At the DD-r2SCAN level, a tungsten-for-aluminum substitution in corundum (alumina) (total magnetization (μB): 0 for q = -3, 1 for q = -4) (remark: one charge is never the lowest (negative U); a lower electronic state was found; an unsure charge correction; one vibration describes it poorly; a lower state was found; such values missed their lab check) shows a Huang Rhys factor (charge -3, from the geometry of charge -4) of 40, an effective phonon energy (charge -3, along the -3/-4 configuration coordinate) of 42 meV and an effective phonon energy (charge -4, along the -3/-4 configuration coordinate) of 47 meV.